DFT results

formula  symmetry  system  theory  work function φ [eV]  experiment
ordered NbW0.5Mo0.5 (110) surface  No. 123  4.5 Å film  r²SCAN+rVV10  4.5  -
BaMgAuGa2 (100) surface  No. 44  11.1 Å film  HSE06  3.5  -
TiV2  -  (110) film, about 9 Å thick, with Sc for the outermost Ti  r2SCAN  4.0  -
MgRuNiAl (110) surface  No. 216  4.2 Å film  HSE06  3.9  -
MoO2 (molybdenum dioxide)  -  thin (111)-oriented layer, about 8 Å thick, with Se for the outermost O  MGGAC  5.5  -
RbAgInCl6 (100) surface  No. 5  3.5 Å film  r²SCAN+D3(BJ)-ATM  6.4  -
mu-Ta7Ni6 (10-11) surface  -  4.2 Å film  r²SCAN+rVV10  4.4  -
Mg2Ir2Al (010) surface  No. 71  8.3 Å film  v2-sregTM  4.0  -
ZrTiAg (110) surface  No. 129  9.8 Å film  LDA  3.9  -
HfNbCoSi2 (010) surface  No. 12  5.7 Å film  HSE06  4.3  -
Mn5Fe2Ni3 (101) surface  No. 123  11.2 Å film  HSE06  3.7  -
U2N3 (uranium sesquinitride)  No. 164  (0001)-oriented surface, 11.3 Å film  r2SCAN  4.1  -
Co2Ag  P-3m1  (10-11) surface, 8.9 Å film  r2SCAN  4.6  -
Ag (silver)  No. 225  (311)-oriented surface, 12.2 Å film  r²SCAN+SOC  4.1  Ag (Fm-3m): work function = 4.3 eV (approximate)
MnCoNi2 (100) surface  No. 139  3.5 Å film  r2SCAN  4.3  -
KNaTeBr6  P312  (11-20) surface, 3.7 Å film  r²SCAN+rVV10  6.4  -